Calculated properties

crystal	symmetry	system	functional	remark	work function [eV]
Y4Pd2Ag	R-3m	(10-11) surface, 4.2 Å film	HISS	-	2.54
Zr4AuAg	P4/mmm	(110) facet, d_slab = 4.6 Å	hybrid DFT (HSE06)	-	4.01
CaZn2GaAl	I-4m2	(100) surface, 10.1 Å film	hybrid DFT (HSE06)	-	3.92
PdAuAl4	-	(101)-cut slab, ~14 Å thick ({111} of the parent cubic lattice), outermost Al replaced by Sn	HISS	-	4.41
Ir2Cu3Al3	P3m1	(11-20) facet, d_slab = 8.3 Å	hybrid DFT (HSE06)	-	4.61
Ti2Rh	Cmcm	(001) facet, d_slab = 4.3 Å	DFT-PBEsol	-	4.20
Zr2IrP	P21/m	(010) surface, 3.8 Å film	r2SCAN+rVV10	-	3.69
Nb2Ru	-	(001)-cut slab, approx. thickness 10 Å, Al instead of the outermost Nb	DFT (r2SCAN)	-	3.14
RuSnSe	P21/c	(001) facet, d_slab = 8.8 Å	DFT (r2SCAN)	-	4.61
AgCu2Al	Pmmn	(001) facet, d_slab = 14.0 Å	HISS	doubtful	4.35
Ca2Ni	Cmcm	(001) facet, d_slab = 11.9 Å	DFT-PBEsol	-	2.75
TiNbMo4	Cmmm	(100) facet, d_slab = 8.9 Å	DFT-PBEsol	-	4.50